Calculated properties

## vacant O site with SH introduced, near the interface of amorphous Al2O3 on amorphous InGaZnO4, 0.6 Å into the amorphous Al2O3 from interface 1
hybrid DFT (HSE06) results
remark: one site in one model; the passivant doesn't stay bonded at the defect; includes a wider rearrangement of the stack; an unsure charge correction; this method missed its lab check
transition level above valence band of amorphous InGaZnO4 (+4/+3): 1.18 eV

## near-interfacial V_O defect with one H atom added, a-SiO2 on a-InGaZnO4, model #2, 5.7 Å into the amorphous SiO2 from interface 2
hybrid DFT (HSE06) results
remark: one site in one model; one charge is only metastable; this method missed its lab check
transition level above valence band of amorphous InGaZnO4 (+1/0): 3.85 eV
transition level above valence band of amorphous InGaZnO4 (+1/-1): 3.77 eV
transition level above valence band of amorphous InGaZnO4 (0/-1): 3.69 eV